Computed values

FePdPt3 in Cm; PBEsol; mixing energy relative to FePt₄ and FePd₄ in the I4/m structure -10.31 meV atom⁻¹; ν_H 0.347; longitudinal wave velocity of the polycrystalline aggregate 4.524 km s⁻¹; polycrystalline transverse sound velocity 2.187 km s⁻¹; θ_D^el 301.0 K